Relaxed structures from a DFT study of Ni on Ga's site in GaAlSb2 (P-4m2)

They can include metastable forms and reference structures, such as a clean host or a free molecule. Learned potentials proposed many of the starting structures, and made any amorphous part.

A periodic cell (Al12Ga11NiSb24, charge -1, atomic moments summing to 1.5 μB), relaxed in r2SCAN+rVV10:
48
Lattice="-4.3383 -8.6766 -6.1288 4.3383 -8.6766 6.1288 -8.6766 4.3383 6.1288" pbc="T T T"
Al -2.226 -10.848 -3.11
Al -6.489 -6.496 -3.079
Al -2.232 -6.504 -3.098
Sb -2.166 -8.679 -1.551
Sb -2.166 -13.005 -1.531
Sb -6.52 -8.674 -1.533
Sb -6.483 -4.334 -1.525
Sb -2.148 -4.34 -1.533
Ga -0.017 -13.066 0.048
Ga -4.333 -8.673 -0.02
Ga -0.005 -8.68 -0.007
Ga -8.667 -4.339 -0.029
Ga -4.317 -4.32 -0.002
Ga 0.003 -4.294 0.039
Sb -0.039 -2.039 1.448
Sb -0.042 -15.322 1.461
Sb -4.334 -10.836 1.509
Sb 0.018 -10.848 1.545
Sb -8.688 -6.504 1.519
Sb -4.343 -6.505 1.515
Sb 0.018 -6.509 1.54
Sb -8.7 -2.182 1.528
Sb -4.349 -2.158 1.535
Al -6.483 -10.883 3.085
Al -2.169 -10.839 3.068
Al 2.177 -10.796 3.124
Al 2.176 -6.553 3.126
Al -6.516 -6.523 3.069
Al -2.172 -6.51 3.068
Al -6.524 -2.162 3.071
Al -2.147 -2.174 3.051
Sb -6.531 -8.697 4.615
Sb -2.185 -8.675 4.617
Sb -6.502 -4.344 4.602
Sb -2.176 -4.337 4.606
Sb -6.514 0.017 4.607
Sb -6.531 -13.013 4.654
Sb 2.272 -8.678 4.746
Ni -8.596 -13.012 6.083
Ga -4.362 -8.682 6.146
Ga 0.019 -8.679 6.102
Ga 0.005 -4.346 6.132
Ga -4.343 -0.011 6.139
Ga -4.337 -4.347 6.15
Sb -4.341 -6.512 7.681
Sb -0.004 -6.521 7.652
Sb -4.336 -2.181 7.682
Al -2.151 -6.467 9.213

A periodic cell (Al12Ga11NiSb24, charge +1, net moment 2 μB), relaxed in HSE06:
48
Lattice="-4.3383 -8.6766 -6.1288 4.3383 -8.6766 6.1288 -8.6766 4.3383 6.1288" pbc="T T T"
Ni -4.334 -8.676 -5.998
Al -6.499 -6.5 -3.094
Sb -2.177 -13.028 -1.533
Sb -6.507 -8.679 -1.542
Sb -2.184 -8.678 -1.544
Sb -6.518 -4.331 -1.526
Sb -2.179 -4.328 -1.539
Ga -4.346 -8.68 -0.011
Ga -8.717 -4.345 -0.048
Ga -4.343 -4.336 -0.015
Sb -0.009 -15.155 1.489
Sb -4.357 -10.851 1.537
Sb 0.011 -10.832 1.546
Sb -8.678 -6.504 1.525
Sb -4.333 -6.509 1.52
Sb 0.013 -6.528 1.542
Sb -8.673 -2.179 1.526
Sb -4.332 -2.159 1.515
Sb -0.003 -2.199 1.485
Al -2.176 -10.847 3.047
Al -10.864 -6.513 3.026
Al -6.503 -6.504 3.042
Al -10.862 -2.167 3.02
Al -6.498 -2.171 3.038
Al -2.154 -2.174 3.033
Al -6.516 -10.89 3.086
Al -2.168 -6.508 3.051
Sb -6.491 -8.679 4.59
Sb -2.16 -8.678 4.603
Sb -6.502 -4.338 4.595
Sb -2.165 -4.343 4.597
Sb -6.5 0.001 4.591
Sb -6.639 -13.017 4.714
Sb 2.296 -8.674 4.716
Ga -4.328 -8.681 6.123
Ga 0.038 -8.67 6.086
Ga -8.669 -8.642 6.075
Ga -8.681 -4.339 6.089
Ga -4.331 -4.334 6.119
Ga 0 -4.339 6.125
Ga -8.676 -0.034 6.077
Ga -4.335 0.001 6.12
Sb -4.335 -6.503 7.664
Sb -0.015 -6.508 7.668
Sb -4.333 -2.175 7.665
Al -6.491 -6.461 9.205
Al -2.178 -6.465 9.209
Al -6.491 -2.213 9.205

A periodic cell (Al12Ga11NiSb24, net moment 3 μB), relaxed in HSE06 with forces of up to 0.14 eV/Å left:
48
Lattice="-4.3383 -8.6766 -6.1288 4.3383 -8.6766 6.1288 -8.6766 4.3383 6.1288" pbc="T T T"
Ni -4.332 -8.676 -6.014
Al -2.195 -10.852 -3.102
Al -6.491 -6.502 -3.095
Sb -2.177 -13.02 -1.54
Sb -6.506 -8.675 -1.549
Sb -2.18 -8.682 -1.548
Sb -6.521 -4.342 -1.534
Sb -2.181 -4.332 -1.546
Ga -4.345 -8.681 -0.007
Ga -8.725 -4.345 -0.038
Ga -4.347 -4.331 -0.009
Sb -0.003 -15.176 1.463
Sb -4.346 -10.851 1.534
Sb 0.009 -10.828 1.545
Sb -8.678 -6.504 1.519
Sb -4.336 -6.507 1.516
Sb 0.014 -6.53 1.544
Sb -8.679 -2.179 1.518
Sb -4.333 -2.159 1.518
Sb -0.003 -2.183 1.453
Al -10.868 -2.167 3.03
Al -6.506 -2.173 3.047
Al -2.146 -2.171 3.034
Al -6.513 -10.885 3.087
Al -2.172 -10.846 3.064
Al 2.182 -10.801 3.087
Al -6.506 -6.507 3.053
Al -2.168 -6.51 3.06
Al 2.185 -6.546 3.089
Sb -6.498 -8.683 4.587
Sb -2.153 -8.677 4.602
Sb -6.499 -4.339 4.594
Sb -2.163 -4.337 4.589
Sb -6.506 0.002 4.581
Sb -6.643 -13.014 4.695
Sb 2.306 -8.675 4.702
Ga -4.329 -8.681 6.125
Ga 0.048 -8.671 6.1
Ga -8.674 -8.641 6.101
Ga -8.681 -4.34 6.103
Ga -4.329 -4.335 6.13
Ga 0.001 -4.341 6.131
Ga -8.679 -0.04 6.097
Ga -4.338 0.003 6.117
Sb -4.334 -6.51 7.659
Sb -0.012 -6.509 7.661
Sb -4.335 -2.166 7.657
Al -2.176 -6.467 9.215

A periodic cell (Al12Ga11NiSb24, charge -2, net moment 1 μB), relaxed in HSE06:
48
Lattice="-4.3383 -8.6766 -6.1288 4.3383 -8.6766 6.1288 -8.6766 4.3383 6.1288" pbc="T T T"
Al -2.22 -10.876 -3.075
Al -6.442 -6.486 -3.095
Al -2.226 -6.47 -3.087
Sb -6.514 -8.673 -1.553
Sb -2.163 -8.668 -1.569
Sb -2.156 -13.042 -1.537
Sb -6.492 -4.331 -1.529
Sb -2.147 -4.314 -1.531
Ga -8.704 -4.329 -0.053
Ga -8.674 -8.679 0.007
Ga -4.332 -8.671 -0.028
Ga -0.022 -8.679 0.001
Ga -4.319 -4.315 -0.003
Ga -0.017 -13.101 0.062
Ga -0.002 -4.258 0.059
Sb 0.008 -15.327 1.462
Sb 0.009 -10.867 1.509
Sb -4.336 -10.839 1.502
Sb -8.695 -6.492 1.521
Sb -4.342 -6.506 1.52
Sb -0.004 -6.49 1.505
Sb -8.688 -2.18 1.533
Sb -4.326 -2.147 1.529
Sb 0.007 -2.049 1.49
Al -2.116 -2.186 3.045
Al -6.48 -10.894 3.081
Al -2.163 -10.845 3.052
Al 2.148 -10.788 3.091
Al 2.14 -6.565 3.084
Al -6.524 -6.518 3.064
Al -2.167 -6.516 3.064
Al -6.506 -2.149 3.063
Sb -6.568 -13.008 4.643
Sb -6.534 -8.692 4.599
Sb -2.191 -8.685 4.603
Sb 2.245 -8.673 4.647
Sb -6.515 -4.336 4.595
Sb -2.176 -4.345 4.604
Sb -6.515 0.023 4.603
Ga -4.364 -8.679 6.138
Ga 0.037 -8.678 6.067
Ga 0.014 -4.363 6.128
Ga -4.343 -4.346 6.148
Sb -4.338 -6.513 7.681
Sb 0.021 -6.536 7.653
Sb -4.338 -2.173 7.676
Al -2.134 -6.451 9.211
Ni -4.331 -4.368 12.186

A periodic cell (Al12Ga11NiSb24, charge -3), relaxed in HSE06:
48
Lattice="-4.3383 -8.6766 -6.1288 4.3383 -8.6766 6.1288 -8.6766 4.3383 6.1288" pbc="T T T"
Al -2.264 -10.884 -3.118
Al -6.428 -6.476 -3.129
Al -2.265 -6.46 -3.101
Sb -2.165 -13.036 -1.551
Sb -6.521 -8.668 -1.581
Sb -2.184 -8.677 -1.594
Sb -6.516 -4.329 -1.542
Sb -2.144 -4.313 -1.534
Ga -8.76 -4.324 -0.09
Ga -4.346 -8.681 -0.041
Ga -0.04 -8.679 -0.025
Ga -4.331 -4.303 -0.021
Ga -0.041 -13.098 0.084
Ga -0.01 -4.27 0.088
Sb 0.004 -15.37 1.404
Sb -0.003 -1.995 1.397
Sb -4.357 -10.849 1.501
Sb -0.005 -10.846 1.505
Sb -8.709 -6.489 1.506
Sb -4.359 -6.502 1.5
Sb -0.008 -6.519 1.517
Sb -8.713 -2.181 1.524
Sb -4.327 -2.142 1.519
Al -2.178 -10.837 3.046
Al -2.091 -2.185 3.008
Al -6.517 -2.144 3.042
Al -6.504 -10.923 3.1
Al 2.139 -10.766 3.106
Al 2.137 -6.599 3.108
Al -6.539 -6.524 3.051
Al -2.188 -6.522 3.055
Sb -6.562 -8.695 4.592
Sb -2.194 -8.681 4.604
Sb -6.517 -4.333 4.579
Sb -2.191 -4.342 4.587
Sb -6.536 0.016 4.594
Sb -6.693 -13.016 4.697
Sb 2.364 -8.685 4.702
Ga 0.082 -8.674 6.029
Ga -4.383 -8.678 6.128
Ga 0.003 -4.371 6.114
Ga -4.352 -4.349 6.149
Ga -4.344 0 6.113
Sb 0.009 -6.537 7.647
Sb -4.347 -6.52 7.683
Sb -4.354 -2.165 7.668
Al -2.142 -6.431 9.226
Ni -4.336 -4.342 12.247

A periodic cell (Al12Ga11NiSb24, charge -1), relaxed in HSE06 with forces of up to 0.14 eV/Å left:
48
Lattice="-4.3383 -8.6766 -6.1288 4.3383 -8.6766 6.1288 -8.6766 4.3383 6.1288" pbc="T T T"
Al -2.187 -10.839 -3.069
Al -6.491 -6.52 -3.075
Al -2.184 -6.507 -3.073
Sb -2.169 -13.046 -1.559
Sb -6.532 -8.674 -1.51
Sb -2.161 -8.675 -1.522
Sb -6.493 -4.339 -1.543
Sb -2.163 -4.307 -1.543
Ga -8.71 -4.34 -0.07
Ga -0.011 -13.168 0.002
Ga -8.694 -8.675 0.028
Ga -4.343 -8.674 -0.006
Ga -4.331 -4.318 -0.004
Ga 0 -4.185 0.014
Sb -0.003 -15.427 1.52
Sb -4.33 -10.855 1.508
Sb 0.02 -10.9 1.505
Sb -8.684 -6.489 1.525
Sb -4.349 -6.502 1.52
Sb -0.005 -6.451 1.495
Sb -8.677 -2.182 1.518
Sb -4.335 -2.151 1.53
Sb -0.001 -1.929 1.526
Al -2.156 -10.853 3.044
Al -2.171 -6.509 3.049
Al -6.486 -10.912 3.064
Al 2.169 -10.787 3.074
Al 2.144 -6.571 3.065
Al -6.521 -6.517 3.068
Al -2.148 -2.155 3.067
Al -6.512 -2.148 3.063
Sb -6.518 -8.715 4.587
Sb -2.174 -8.681 4.587
Sb -6.503 -4.333 4.594
Sb -2.167 -4.345 4.59
Sb -6.512 0.035 4.599
Sb -6.616 -13.008 4.682
Sb 2.28 -8.668 4.689
Ga -4.346 -8.683 6.123
Ga 0.037 -8.685 6.064
Ga 0.013 -4.359 6.119
Ga -8.676 -4.336 6.127
Ga -4.332 -4.343 6.134
Sb 0.004 -6.527 7.643
Sb -4.327 -6.515 7.668
Sb -4.343 -2.181 7.671
Al -2.143 -6.444 9.203
Ni -4.334 -4.343 12.205

A periodic cell (Al12Ga11NiSb24, charge -1, net moment 2 μB), relaxed in HSE06:
48
Lattice="-4.3383 -8.6766 -6.1288 4.3383 -8.6766 6.1288 -8.6766 4.3383 6.1288" pbc="T T T"
Al -2.203 -10.848 -3.091
Al -6.467 -6.509 -3.103
Al -2.199 -6.499 -3.095
Sb -2.175 -8.672 -1.551
Sb -2.163 -13.018 -1.544
Sb -6.513 -8.673 -1.544
Sb -6.47 -4.345 -1.546
Sb -2.143 -4.335 -1.543
Ga -0.012 -13.081 0.028
Ga -8.676 -8.686 0.016
Ga -4.342 -8.675 -0.008
Ga -0.016 -8.677 0
Ga -8.633 -4.34 -0.022
Ga -4.312 -4.326 -0.008
Ga 0.002 -4.273 0.03
Sb 0.009 -15.308 1.462
Sb -4.335 -10.85 1.515
Sb 0.007 -10.865 1.509
Sb -8.671 -6.504 1.53
Sb -4.34 -6.501 1.52
Sb 0.002 -6.492 1.512
Sb -8.668 -2.174 1.527
Sb -4.341 -2.165 1.529
Sb 0.007 -2.045 1.464
Al -2.131 -2.164 3.033
Al -6.485 -10.888 3.091
Al -2.16 -10.848 3.053
Al 2.153 -10.814 3.085
Al -6.508 -6.514 3.072
Al -2.167 -6.511 3.058
Al 2.147 -6.544 3.091
Al -6.506 -2.16 3.073
Sb -6.528 -8.689 4.598
Sb -2.213 -8.681 4.596
Sb -6.511 -4.337 4.602
Sb -2.169 -4.335 4.583
Sb -6.509 0.009 4.607
Sb -6.493 -13.012 4.674
Sb 2.143 -8.681 4.657
Ga -4.367 -8.67 6.143
Ga -0.043 -8.681 6.109
Ga 0.007 -4.35 6.12
Ga -4.332 -4.339 6.136
Sb -4.331 -6.499 7.681
Sb -0.004 -6.517 7.652
Sb -4.339 -2.181 7.684
Al -2.147 -6.466 9.228
Ni -4.349 -4.337 12.151

A periodic cell (Al12Ga11NiSb24, charge +1), relaxed in HSE06:
48
Lattice="-4.3383 -8.6766 -6.1288 4.3383 -8.6766 6.1288 -8.6766 4.3383 6.1288" pbc="T T T"
Al -6.49 -6.559 -3.159
Sb -6.507 -8.689 -1.551
Sb -6.43 -4.373 -1.602
Sb -2.164 -4.361 -1.59
Sb -2.211 -12.989 -1.546
Sb -2.191 -8.694 -1.54
Ga -0.028 -12.991 -0.038
Ga -8.653 -8.694 0.022
Ga -4.356 -8.692 -0.003
Ga -8.542 -4.37 -0.023
Ga -4.306 -4.351 -0.036
Sb -0.013 -15.329 1.341
Sb 0.009 -2.054 1.336
Sb -8.637 -6.521 1.539
Sb -4.337 -6.512 1.505
Sb -8.646 -2.189 1.523
Sb -4.344 -2.179 1.499
Sb -4.376 -10.857 1.564
Sb 0.004 -10.825 1.572
Sb 0.02 -6.515 1.556
Al -10.875 -6.478 2.969
Al -2.18 -6.494 3.047
Al -10.876 -2.228 2.963
Al -2.134 -2.133 2.97
Al -2.189 -10.836 3.064
Al 2.181 -10.779 3.127
Al -6.48 -6.507 3.072
Al 2.181 -6.538 3.125
Al -6.487 -2.188 3.061
Al -6.521 -10.887 3.162
Sb -6.509 -8.671 4.633
Sb -2.241 -8.656 4.598
Sb -6.488 -4.343 4.615
Sb -2.162 -4.306 4.551
Sb -6.472 -0.015 4.603
Sb 2.161 -8.654 4.849
Sb -6.505 -13.012 4.861
Ga -0.121 -8.661 6.141
Ga -8.68 -4.336 6.094
Ga -4.309 -4.319 6.131
Ga -0.031 -4.316 6.126
Ga -8.665 -0.021 6.064
Ga -4.362 -8.66 6.179
Sb -4.329 -6.469 7.707
Sb -0.057 -6.473 7.68
Sb -4.325 -2.188 7.711
Al -2.19 -6.455 9.287
Ni -4.339 -4.346 12.127

A periodic cell (Al12Ga11NiSb24, charge +1), relaxed in HSE06:
48
Lattice="-4.3383 -8.6766 -6.1288 4.3383 -8.6766 6.1288 -8.6766 4.3383 6.1288" pbc="T T T"
Al -6.494 -6.557 -3.134
Sb -6.431 -4.37 -1.584
Sb -2.153 -4.351 -1.582
Sb -2.201 -13.002 -1.542
Sb -6.513 -8.693 -1.541
Sb -2.175 -8.695 -1.541
Ga -0.032 -13.022 -0.017
Ga -8.661 -8.692 0.027
Ga -4.346 -8.681 -0.015
Ga -8.551 -4.365 -0.011
Ga -4.297 -4.352 -0.033
Sb -0.002 -15.306 1.406
Sb 0.009 -2.061 1.399
Sb -4.358 -10.843 1.546
Sb -8.644 -6.518 1.544
Sb -4.338 -6.512 1.512
Sb 0.007 -6.503 1.535
Sb -8.65 -2.186 1.531
Sb -4.337 -2.181 1.505
Sb -0.008 -10.842 1.552
Al -10.876 -6.493 2.996
Al -2.175 -6.494 3.049
Al -10.867 -2.215 2.993
Al -2.135 -2.149 2.994
Al -6.501 -10.866 3.133
Al -2.185 -10.838 3.068
Al 2.156 -10.795 3.101
Al -6.483 -6.508 3.079
Al 2.156 -6.529 3.098
Al -6.485 -2.185 3.067
Sb -6.514 -8.672 4.636
Sb -2.242 -8.658 4.603
Sb -6.492 -4.341 4.618
Sb -2.17 -4.316 4.571
Sb -6.478 -0.013 4.609
Sb 2.114 -8.653 4.744
Sb -6.45 -13.003 4.756
Ga -0.111 -8.671 6.135
Ga -8.68 -4.337 6.108
Ga -4.319 -4.322 6.141
Ga -0.025 -4.316 6.125
Ga -8.669 0.011 6.09
Ga -4.367 -8.662 6.178
Sb -4.335 -6.477 7.708
Sb -0.04 -6.484 7.669
Sb -4.327 -2.185 7.711
Al -2.181 -6.475 9.264
Ni -4.342 -4.341 12.085

A periodic cell (Al12Ga11NiSb24, net moment 1 μB), relaxed in HSE06:
48
Lattice="-4.3383 -8.6766 -6.1288 4.3383 -8.6766 6.1288 -8.6766 4.3383 6.1288" pbc="T T T"
Al -2.184 -10.835 -3.085
Al -6.478 -6.52 -3.098
Sb -2.183 -13.028 -1.551
Sb -6.465 -4.337 -1.552
Sb -2.161 -4.317 -1.552
Sb -6.523 -8.675 -1.526
Sb -2.161 -8.67 -1.53
Ga -0.018 -13.084 -0.018
Ga -8.671 -8.679 0.031
Ga -4.341 -8.671 -0.014
Ga -8.624 -4.34 -0.027
Ga -4.316 -4.325 -0.011
Sb 0.011 -15.316 1.483
Sb 0 -10.875 1.515
Sb -4.35 -10.843 1.518
Sb -8.666 -6.493 1.54
Sb -4.337 -6.503 1.521
Sb -0.004 -6.472 1.511
Sb -8.655 -2.175 1.537
Sb -4.334 -2.153 1.525
Sb 0.018 -2.028 1.481
Al -2.174 -10.843 3.043
Al -10.855 -2.172 3.034
Al -2.133 -2.15 3.032
Al -6.487 -10.892 3.098
Al 2.154 -10.798 3.064
Al -6.5 -6.509 3.07
Al -2.169 -6.498 3.054
Al 2.143 -6.544 3.068
Al -6.492 -2.158 3.073
Sb -6.514 -8.687 4.606
Sb -2.22 -8.674 4.592
Sb -6.501 -4.335 4.609
Sb -2.165 -4.325 4.588
Sb -6.489 0.023 4.61
Sb -6.51 -13.007 4.713
Sb 2.132 -8.67 4.663
Ga -4.36 -8.669 6.149
Ga -0.057 -8.669 6.103
Ga -8.678 -4.334 6.121
Ga -4.325 -4.326 6.134
Ga 0.001 -4.341 6.121
Ga -8.673 0.079 6.111
Sb -4.329 -6.49 7.684
Sb -0.007 -6.509 7.661
Sb -4.333 -2.18 7.696
Al -2.15 -6.45 9.226
Ni -4.371 -4.333 12.14

A periodic cell (Al12Ga11NiSb24, charge +1, net moment 2 μB), relaxed in DD-RSH-CAM:
48
Lattice="-4.3383 -8.6766 -6.1288 4.3383 -8.6766 6.1288 -8.6766 4.3383 6.1288" pbc="T T T"
Ni -4.336 -8.676 -6.022
Al -2.18 -10.869 -3.08
Al -6.501 -6.479 -3.073
Sb -2.177 -8.674 -1.556
Sb -2.168 -13.043 -1.533
Sb -6.504 -8.675 -1.546
Sb -6.514 -4.316 -1.512
Sb -2.166 -4.312 -1.528
Ga -4.337 -8.674 -0.023
Ga -8.712 -4.336 -0.049
Ga -4.333 -4.33 -0.012
Sb -4.347 -10.842 1.53
Sb 0.004 -10.841 1.532
Sb -8.684 -6.501 1.532
Sb -4.338 -6.508 1.53
Sb 0.003 -6.52 1.534
Sb -8.682 -2.173 1.54
Sb -4.328 -2.156 1.53
Sb -0.003 -15.116 1.565
Sb -0.004 -2.235 1.562
Al -2.173 -10.846 3.041
Al -6.508 -6.506 3.041
Al -2.171 -6.511 3.048
Al -6.5 -2.167 3.037
Al -10.855 -2.141 3.048
Al -6.5 -10.884 3.062
Al -2.16 -2.191 3.057
Sb -6.578 -13.017 4.64
Sb -6.5 -8.683 4.581
Sb -2.176 -8.682 4.598
Sb 2.238 -8.681 4.639
Sb -2.176 -4.357 4.612
Sb -6.503 -4.337 4.59
Sb -6.502 0.005 4.587
Ga -8.669 -8.663 6.089
Ga -4.341 -8.681 6.117
Ga 0.031 -8.677 6.066
Ga -8.683 -4.339 6.09
Ga -4.34 -4.343 6.128
Ga 0.006 -4.345 6.12
Ga -8.671 -0.016 6.094
Ga -4.334 0 6.114
Sb -4.336 -6.515 7.678
Sb 0.003 -6.523 7.663
Sb -4.335 -2.172 7.671
Al -6.508 -6.471 9.182
Al -2.157 -6.474 9.187
Al -6.508 -2.209 9.184

A periodic cell (Al12Ga11NiSb24, net moment 3 μB), relaxed in DD-RSH-CAM:
48
Lattice="-4.3383 -8.6766 -6.1288 4.3383 -8.6766 6.1288 -8.6766 4.3383 6.1288" pbc="T T T"
Ni -4.335 -8.675 -6.025
Al -2.184 -10.873 -3.078
Al -6.494 -6.477 -3.072
Al -2.184 -6.476 -3.075
Sb -6.502 -8.675 -1.558
Sb -2.176 -8.674 -1.566
Sb -2.164 -13.037 -1.537
Sb -6.516 -4.32 -1.519
Sb -2.161 -4.317 -1.53
Ga -4.336 -8.675 -0.021
Ga -8.715 -4.334 -0.042
Ga -4.333 -4.33 -0.008
Sb -4.344 -10.841 1.525
Sb 0.004 -10.837 1.527
Sb -8.685 -6.503 1.523
Sb -4.336 -6.508 1.525
Sb 0.003 -6.523 1.53
Sb -8.685 -2.173 1.535
Sb -4.327 -2.158 1.526
Sb -0.001 -2.228 1.548
Sb 0.001 -15.123 1.551
Al -2.171 -10.845 3.049
Al -6.51 -6.507 3.045
Al -6.502 -2.166 3.041
Al -6.499 -10.879 3.068
Al 2.165 -10.812 3.066
Al -2.17 -6.513 3.057
Al 2.168 -6.545 3.065
Al -2.154 -2.195 3.058
Sb -6.572 -13.017 4.622
Sb -6.505 -8.68 4.579
Sb -2.176 -8.682 4.596
Sb 2.235 -8.68 4.626
Sb -2.179 -4.354 4.608
Sb -6.505 -4.337 4.584
Sb -6.504 0.003 4.581
Ga -8.672 -8.66 6.109
Ga -4.345 -8.678 6.125
Ga 0.033 -8.676 6.075
Ga -8.687 -4.339 6.1
Ga -4.344 -4.345 6.138
Ga 0.006 -4.346 6.126
Ga -8.67 -0.02 6.114
Ga -4.332 -0.002 6.115
Sb -4.339 -6.515 7.676
Sb 0.006 -6.523 7.659
Sb -4.335 -2.17 7.667
Al -2.156 -6.477 9.193

A periodic cell (Al12Ga11NiSb24, charge -1, net moment 2 μB), relaxed in DD-RSH-CAM:
48
Lattice="-4.3383 -8.6766 -6.1288 4.3383 -8.6766 6.1288 -8.6766 4.3383 6.1288" pbc="T T T"
Al -2.198 -10.864 -3.076
Al -6.471 -6.496 -3.086
Al -2.198 -6.483 -3.079
Sb -6.512 -8.677 -1.556
Sb -2.162 -8.67 -1.57
Sb -2.167 -13.031 -1.546
Sb -6.476 -4.335 -1.542
Sb -2.14 -4.323 -1.543
Ga -0.023 -13.059 0.036
Ga -8.665 -8.685 0.015
Ga -4.331 -8.67 -0.028
Ga -0.014 -8.68 -0.004
Ga -8.634 -4.334 -0.006
Ga -4.309 -4.328 -0.009
Ga 0.006 -4.298 0.032
Sb 0.008 -15.244 1.507
Sb -0.008 -10.858 1.511
Sb -4.337 -10.834 1.508
Sb -8.676 -6.504 1.539
Sb -4.338 -6.507 1.524
Sb -0.01 -6.499 1.509
Sb -8.672 -2.174 1.547
Sb -4.333 -2.164 1.534
Sb 0.01 -2.115 1.506
Al -2.132 -2.179 3.044
Al -6.476 -10.869 3.08
Al -2.172 -10.843 3.055
Al 2.14 -10.823 3.067
Al -6.506 -6.517 3.074
Al -2.17 -6.51 3.063
Al 2.136 -6.537 3.07
Al -6.499 -2.161 3.077
Sb -6.453 -13.013 4.608
Sb -6.531 -8.687 4.602
Sb -2.218 -8.68 4.594
Sb 2.112 -8.684 4.588
Sb -6.507 -4.34 4.597
Sb -2.18 -4.338 4.591
Sb -6.499 0.012 4.601
Ga -0.038 -8.682 6.108
Ga 0.001 -4.349 6.123
Ga -4.37 -8.673 6.152
Ga -4.338 -4.342 6.151
Sb -4.335 -6.505 7.694
Sb 0.01 -6.526 7.652
Sb -4.335 -2.176 7.692
Al -2.136 -6.479 9.209
Ni -4.345 -4.339 12.154

A periodic cell (Al12Ga11NiSb24, charge -2, net moment 1 μB), relaxed in DD-RSH-CAM:
48
Lattice="-4.3383 -8.6766 -6.1288 4.3383 -8.6766 6.1288 -8.6766 4.3383 6.1288" pbc="T T T"
Al -2.222 -10.881 -3.076
Al -6.444 -6.477 -3.089
Al -2.223 -6.459 -3.078
Sb -6.51 -8.671 -1.564
Sb -2.166 -8.667 -1.582
Sb -2.154 -13.044 -1.543
Sb -6.494 -4.326 -1.527
Sb -2.14 -4.31 -1.53
Ga -8.671 -8.68 0.004
Ga -4.33 -8.67 -0.03
Ga -0.024 -8.679 -0.005
Ga -8.702 -4.326 -0.046
Ga -4.316 -4.315 -0.002
Ga -0.018 -13.09 0.063
Ga 0.002 -4.27 0.064
Sb 0.011 -15.295 1.489
Sb 0.003 -10.863 1.509
Sb -4.335 -10.837 1.507
Sb -8.696 -6.494 1.528
Sb -4.342 -6.505 1.526
Sb -0.006 -6.498 1.511
Sb -8.691 -2.177 1.543
Sb -4.325 -2.149 1.538
Sb 0.006 -2.071 1.499
Al -2.115 -2.19 3.046
Al -6.478 -10.894 3.08
Al -2.165 -10.844 3.053
Al 2.142 -10.795 3.084
Al 2.138 -6.568 3.083
Al -6.523 -6.519 3.064
Al -2.169 -6.516 3.065
Al -6.506 -2.149 3.063
Sb -6.552 -13.013 4.625
Sb -6.537 -8.692 4.592
Sb -2.195 -8.685 4.599
Sb 2.232 -8.683 4.628
Sb -6.513 -4.335 4.588
Sb -2.179 -4.347 4.599
Sb -6.515 0.021 4.597
Ga -4.367 -8.678 6.138
Ga 0.035 -8.682 6.067
Ga 0.013 -4.363 6.127
Ga -4.344 -4.349 6.152
Sb -4.338 -6.515 7.691
Sb 0.025 -6.54 7.655
Sb -4.339 -2.173 7.684
Al -2.128 -6.456 9.206
Ni -4.33 -4.355 12.177

A periodic cell (Al12Ga11NiSb24, charge -3), relaxed in DD-RSH-CAM:
48
Lattice="-4.3383 -8.6766 -6.1288 4.3383 -8.6766 6.1288 -8.6766 4.3383 6.1288" pbc="T T T"
Al -2.271 -10.886 -3.12
Al -6.422 -6.474 -3.131
Al -2.272 -6.455 -3.101
Sb -2.163 -13.039 -1.557
Sb -6.52 -8.667 -1.59
Sb -2.183 -8.676 -1.605
Sb -6.517 -4.328 -1.546
Sb -2.14 -4.31 -1.539
Ga -8.761 -4.323 -0.091
Ga -4.345 -8.681 -0.043
Ga -0.04 -8.68 -0.027
Ga -4.329 -4.302 -0.022
Ga -0.042 -13.101 0.087
Ga -0.008 -4.268 0.092
Sb 0.004 -15.378 1.404
Sb -0.004 -1.987 1.396
Sb -4.359 -10.848 1.507
Sb -0.003 -10.847 1.509
Sb -8.714 -6.488 1.511
Sb -4.36 -6.503 1.506
Sb -0.008 -6.52 1.521
Sb -8.717 -2.182 1.533
Sb -4.324 -2.141 1.525
Al -2.177 -10.837 3.045
Al -2.085 -2.186 3.006
Al -6.517 -2.143 3.041
Al -6.504 -10.926 3.102
Al 2.138 -10.761 3.109
Al 2.135 -6.605 3.111
Al -6.541 -6.525 3.05
Al -2.188 -6.521 3.056
Sb -6.565 -8.696 4.586
Sb -2.195 -8.681 4.599
Sb -6.516 -4.333 4.573
Sb -2.193 -4.341 4.582
Sb -6.537 0.018 4.589
Sb -6.697 -13.016 4.696
Sb 2.371 -8.685 4.703
Ga 0.084 -8.675 6.027
Ga -4.385 -8.679 6.129
Ga 0.004 -4.372 6.114
Ga -4.343 0 6.112
Ga -4.352 -4.35 6.152
Sb -4.347 -6.523 7.692
Sb 0.011 -6.539 7.653
Sb -4.355 -2.164 7.676
Al -2.14 -6.427 9.227
Ni -4.333 -4.342 12.245

A periodic cell (Al12Ga11NiSb24, charge -1), relaxed in DD-RSH-CAM:
48
Lattice="-4.3383 -8.6766 -6.1288 4.3383 -8.6766 6.1288 -8.6766 4.3383 6.1288" pbc="T T T"
Al -2.207 -10.846 -3.087
Al -6.474 -6.505 -3.087
Al -2.204 -6.484 -3.083
Sb -2.167 -13.018 -1.554
Sb -2.167 -8.666 -1.56
Sb -6.518 -8.677 -1.548
Sb -6.471 -4.341 -1.544
Sb -2.145 -4.32 -1.548
Ga -0.017 -13.07 0.025
Ga -4.338 -8.673 -0.016
Ga -0.014 -8.68 0.005
Ga -8.641 -4.336 -0.022
Ga -4.311 -4.328 -0.003
Ga 0.002 -4.284 0.03
Sb -0.001 -15.275 1.486
Sb 0.018 -10.86 1.527
Sb -4.33 -10.844 1.512
Sb -8.682 -6.5 1.533
Sb -4.345 -6.507 1.529
Sb -0.009 -6.489 1.511
Sb -8.677 -2.178 1.539
Sb -4.344 -2.16 1.534
Sb -0.007 -2.084 1.491
Al -2.143 -2.175 3.045
Al -6.481 -10.881 3.075
Al -2.159 -10.85 3.053
Al 2.164 -10.802 3.089
Al -6.516 -6.518 3.072
Al -2.17 -6.511 3.06
Al 2.135 -6.54 3.083
Al -6.51 -2.16 3.076
Sb -6.477 -13.015 4.622
Sb -6.527 -8.695 4.591
Sb -2.208 -8.685 4.589
Sb 2.161 -8.669 4.641
Sb -6.514 -4.341 4.593
Sb -2.172 -4.339 4.586
Sb -6.507 0.015 4.595
Ga -4.365 -8.676 6.143
Ga -0.028 -8.685 6.099
Ga 0.008 -4.355 6.124
Ga -4.337 -4.343 6.139
Ga -4.34 -0.009 6.146
Sb -4.331 -6.506 7.684
Sb 0.009 -6.532 7.652
Sb -4.344 -2.183 7.69
Al -2.138 -6.474 9.205
Ni -4.32 -4.342 12.176
